First-principles data

When IrPTe [Pca2₁, No. 29] is calculated with PBEsol, the frequency of the lowest Γ-point optical mode (negative values denote imaginary frequencies) is 111.2 1/cm, the relative permittivity εr (electronic contribution, averaged over directions) is 18.33, the lattice thermal conductivity (κxx + κyy + κzz)/3 at 300 K is 33.78 W/(m·K), the mean κ_lat of the monoisotopic crystal at T = 300 K is 37.30 W/(m·K) and the directionally averaged long-wavelength refractive index is 4.281.
We ran PBEsol on the Ni-Au-Ag compound NiAu₄Ag [P4/mmm, No. 123] and found that its frequency of the lowest Γ-point optical mode (negative values denote imaginary frequencies) is 50.23 1/cm.
When PtTe₂ (platinum telluride) [P-3m1, No. 164] (+0.75% shear strain between [1-100] and [11-20]) is calculated with r²SCAN, the frequency of the lowest Γ-point optical mode (negative values denote imaginary frequencies) is 109.7 1/cm.
We ran SevenNet-l3i5 (machine-learned potential) on AlAsS3Se [P1] and found that its frequency of the lowest Γ-point optical mode (negative values denote imaginary frequencies) is 59.87 1/cm.